Calculated properties

Within r2SCAN, Ti2NbC2 (10-1) [C2/c] (top layer Ti2NbC2, then Ti2NbC2) is found to have a specific surface energy of 2.0 J/m2.

Within r2SCAN, lacunar spinel GaTa4Se8 (100) (top layer 4 Se, then 2 Ta) is found to have a specific surface energy of 0.3 J/m2.

Within r2SCAN, the (112) surface of CaAl4 [I4/mmm] (ending in Al over CaAl2) is found to have a specific surface energy of 0.7 J/m2.

The (100) surface of BaTa2O6 [Pbam] (ending in O over O and O) was studied in r2SCAN, where its specific surface energy equals 0.9 J/m2.

Nd2Ni2In (201) [P4/mbm] (top layer Ni, then Nd) was studied in r2SCAN, where its specific surface energy equals 1.0 J/m2.

Within r2SCAN, BaPdSi3 (100) [I4mm] (top layer BaPdSi3, then BaPdSi3) is found to have a specific surface energy of 0.8 J/m2.

D1a MoNi4 (101) (top layer Ni, then Ni and Mo) was studied in r2SCAN, where its specific surface energy equals 3.0 J/m2.

Within r2SCAN, ScNiGa2 (010) [Cmcm] (top layer Sc, then 2 Ga) is found to have a specific surface energy of 1.5 J/m2.

Within r2SCAN, the (001) surface of Sr3Ti2O5F4 [I4/mmm] (ending in half a plane of F over Sr) is found to have a specific surface energy of 1.0 J/m2.

Ba2RhPdIn6 (010) [Immm] (top layer 2 In, then Ba2RhPdIn2) was studied in r2SCAN, where its specific surface energy equals 0.7 J/m2.

Within r2SCAN+rVV10, Y2PTe (10-10) [P63/mmc] (top layer Te (out of Y2Te), then 2 Y (out of Y2Te) and 2 P) is found to have a specific surface energy of 1.1 J/m2.

Within r2SCAN, Bi4Ta2O11 (010) [P-1] (top layer BiO, then O) is found to have a specific surface energy of 0.6 J/m2.